Formula	Case	Method	Remark	Result
amorphous HfO2 with 6.7 OH per nm²	reaction Hf(NMe2)4 → HfC8H24N4(H)* (in which the surface's O-H bond parts, with what it took from the surface in brackets; Hf(NMe2)4 = tetrakis(dimethylamido)hafnium) at a full inhibitor layer of ethanol (bound by EtOH + OH* → C2H5O* + H2O; 5.9 per nm²), 1.19 nm² cell	HSE06-D3(BJ)//r2SCAN+rVV10	not checked against measurements; a product has no bond to the surface, and might desorb; one patch of a glass that a learned potential made	ΔE, separated reactants → adsorbed products 0.98 eV
OH-terminated SiO₂(101) (α-cristobalite, single silanols, 4.9 OH nm⁻²)	etch step (*O)3Si(OCH3) + HF(g) + H2O(g) → (*O)2SiF(OCH3) + *OH + H2O(g) (HF breaking the Si-O back bond, with H2O as the proton's relay), periodic slab with a lateral area of 1.63 nm²	rev-vdW-DF2//r2SCAN+rVV10	not checked against measurements; the product is barely a minimum	energy change on forming the adsorbed products from the separated reactants -0.14 eV
reaction MoCl₅* + B* → MoCl₄* + BCl* on the Mo(111) surface	-	r2SCAN+rVV10//rev-vdW-DF2	this method puts whole depositions too far uphill	reaction energy with each species adsorbed separately 0.24 eV
hydroxylated m-ZrO₂(-111), bridging OH coverage 4.5 nm⁻²	reaction C4H12NOSi* + H2O → C4H13NOSi + OH* at a full inhibitor layer of bis(dimethylamino)dimethylsilane (bound by SiMe2(NMe2)2 + H* → SiC4H12N* + C2H7N; 2.3 per nm²), lateral cell area: 1.33 nm²	rev-vdW-DF2//r2SCAN+rVV10	r2SCAN+rVV10 missed its lab check on layers' densities and losses	ΔE, separated reactants → adsorbed products -0.25 eV; reaction energy between isolated reactants and isolated products 1.00 eV; by-product desorption energy 1.25 eV
formation of SiCl* and an adsorbed fluorine atom from SiClF* on silicon-terminated C49-type TiSi₂(021) (Miller indices for a < c < b)	-	RPBE//rev-vdW-DF2	not checked against measurements	reaction energy with each species adsorbed separately -0.09 eV
reaction SiHBr* → SiH* + Br* on Si-terminated ZrSi2(021) (axes c < a < b)	-	optB88-vdW//rev-vdW-DF2	not checked against measurements	reaction energy with each species adsorbed separately -0.81 eV
decomposition of surface-bound CNH₂ to surface-bound CNH and hydrogen adatom on Co(0001)	-	optB88-vdW//rev-vdW-DF2	not checked against measurements	reaction energy with each species adsorbed separately 0.18 eV
β-Si₃N₄(0001) terminated with 6.0 NH₂/nm² and 6.0 NH/nm²	etch step (*N)2(*NH)SiF + CH2F2(g) → (*N)2SiF2 + *NH(CH2F) (CH2F2 breaking the Si-N back bond (to *NH)), lateral cell area of 1.50 nm²	r2SCAN+rVV10	not checked against measurements; other bonds change too	ΔE_rxn (separated reactants → product) 1.69 eV; E_rxn at the lowest-energy site found, separated reactants → product 1.83 eV
Cl-terminated Si₀.₅Ge₀.₅(100)-(2×1) with one Cl per dimer atom	etch step (*Ge)(*Si)(*SiCl)GeCl + HCl(g) → (*Ge)(*SiCl)GeCl2 + *SiH (HCl breaking the Ge-Si back bond), at the Ge that starts bonded to Cl at 2.16, Si at 2.41, Si at 2.47 and Ge at 2.44 Å, whose 2.41 Å bond breaks, 1.22 nm² cell	rev-vdW-DF2//r2SCAN+rVV10	not checked against measurements; one random arrangement of the alloy; other bonds change too; the product probably lies well above its usual form	ΔE (separated reactants → product) 0.78 eV
amorphous-phase Hf₂Si₂O₅N₂	reaction Si-O + H2O → Si-OH + H-O of one molecule with one Si-O bond, at one 1.62 Å bond selected for low transition-state and product energies, attacked Si coordinated by 3 O and 1 N, leaving O by 2 Si, Si–O–Si angle 132°	r2SCAN+rVV10	this method missed its lab check on reaction energies; a learned potential made the glass; other bonds change too; the search is unsure in glasses with a metal; includes a lasting rearrangement of the glass	energy of the product minus that of the free molecule plus the empty glass -1.12 eV
bare TiN(100)	etch step SF6(g) → 2 F (each on 1 Ti) + SF4 (on 1 Ti), where the SF4 is held only through its F, with no bond from its S to the surface (SF6 breaking its S-F bond), 1.16 nm² cell	RPBE//r2SCAN+rVV10	not checked against measurements	ΔE_rxn (separated reactants → product) -4.93 eV
clean Si(001)-(2×1)	reaction Sn (second layer) + Si (top layer) → Sn (top layer) + Si (second layer) (direct exchange between the top two layers; the two bonded atoms swap places directly, with no adatom or vacancy to help), 2.36 nm² slab cell	r2SCAN+rVV10	not checked against measurements; a bare dimer is flat rather than buckled in some state	reaction energy ΔE -0.45 eV; ΔE_rxn, product at the best site found -0.70 eV